First-principles data

* Sn₃Ge₃Si₄ (Cm), neutral Ge-site vacancy (next to 1 Ge, 1 Si and 2 Sn), 30-atom simulation cell, with respect to the elemental phases: SCAN (remark: doubtful: it includes the strain energy of another functional's geometry) formation energy 2.2 eV
* MgLaAu2Zn2 (P-3m1): MACE-MPA-0 (machine-learned potential) atomic volume 21 Å³ per atom
* Rh₂PtCuAl₈ (C222), neutral Cu antisite on the Pt site, 48-atom supercell: DFT-r2SCAN near-Fermi-level density of states (DOS, window half-width ≈ 0.4 eV) 0.378 states/eV per atom
* RbKCaH₄ (I4mm), neutral H-site vacancy (site 3 of 3), 35-atom supercell: DFT-HSE06 calculated largest E_g near the Fermi energy 2.672 eV, calculated energy gap between occupied and unoccupied states 1.550 eV, net μ_spin per cell 1 Bohr magnetons, largest on-site spin moment 0.047 Bohr magnetons
* Cu4MoW3O14 (P1): DFT-r2SCAN energy relative to the composition-weighted average of Cu₂Mo₂O₇ and Cu₂W₂O₇ in their P1̄ forms -2.661 meV atom⁻¹
* TiRuSi (P6̄2m): DFT-r2SCAN (remark: doubtful: the average over energy may be far from the value at the Fermi level itself, and can even change the other way) near-Fermi-level density of states (DOS, window half-width ≈ 0.4 eV) 0.628 states/eV per atom
* HfCo2P2 (P-3m1), (10-11) surface, 13.9 Å film: vdW-DF-cx work function φ 4.5 eV
* Mn₂FePtNi₈ (Cm): DFT-PBEsol atomic volume 11 Å³ per atom
* MnGaSn (I4/mmm), (001) surface, 18.3 Å film: DFT (LDA) (remark: doubtful: it includes the strain energy of another functional's geometry) surface formation energy 1.1 J/m2
* Al2SiTe (I-42d), (110) surface, 18.9 Å film: DFT-r2SCAN VBM depth below vacuum 5.1 eV
* Cs2NiBr5 (I4mm), (100) surface, 18.8 Å film: DFT-PBEsol surface formation energy 0.1 J/m2
* In₂TaNbO₈ (P2): r²SCAN+rVV10 electron effective mass 1.25 mₑ